* GeNbS8SiY (I-4m2), under biaxial strain of -3% in the (001) plane, other dimensions fixed: HSE06@PBE computed Eg^dir 2.022 eV
* ordered Hf0.75Zr0.25O2 (Cmmm): GGA-PBE computed Eg^dir 3.469 eV
* ordered Si0.5Ge0.5 (P3m1): GGA-PBEsol computed Eg^dir 0.436 eV
* Mg5S4Se (Imm2): r²SCAN computed Eg^dir 3.621 eV
* ordered InBr0.25Cl0.25I0.5 (Cm): r²SCAN computed Eg^dir 1.618 eV
* Li6NbAsO8 (P2), +3% uniaxial strain along [010], other dimensions held: PBE0@PBE computed Eg^dir 6.019 eV
* GeHfO6Si (P2): HSE06@PBE computed Eg^dir 6.248 eV
* ordered In0.125Ga0.625Sc0.25N (P-42m), +2% uniaxial deformation along [001]: PBE0+D3(BJ) computed Eg^dir 3.883 eV